Computed values

[GGA-PBEsol] CuBiSF2 (Cmcm), (110) surface, 3.7 Å film: E_surf = 0.2 J/m^2